| Formula | Functional | Remark | Result |
|---|---|---|---|
| film of NbTe4(111) on rhombohedral MoS2(0001) | r²SCAN+rVV10 | this method failed a lab check: work of separation | interfacial work of separation 0.229 J/m2 |
| film of ZnSe(110) on LaP(100) | r²SCAN+rVV10 | - | interfacial work of separation 0.580 J/m2; minimum distance across the interface d_min 2.43 Å; interface dipole potential step ΔV 1.28 eV |